Computed values

Task: estimate the r2SCAN meta-GGA result for Ta4Mn3 in I4/mmm (on the lattice of Ta4Mo3).
Answer: electronic density of states near the Fermi level (within about 0.2 eV) 0.247 states/eV per atom

Task: estimate the DFT-LDA result for Hf3Si2 in P4/mbm.
Answer: electronic density of states near the Fermi level (within about 0.2 eV) 0.729 states/eV per atom

Q: What does r2SCAN meta-GGA give for PuNTe in P4/nmm (+3% biaxial strain in the (001) plane)?
A: The electronic density of states near the Fermi level (within about 0.2 eV) is 0.572 states/eV per atom, the spin polarisation of the electronic states near the Fermi level is 28.78 % and the largest single-site spin moment (m_max) is 4.066 Bohr magnetons.

Q: What does optB86b-vdW give for B1 lanthanum monoantimonide?
A: The electronic density of states near the Fermi level (within about 0.2 eV) is 0.139 states/eV per atom.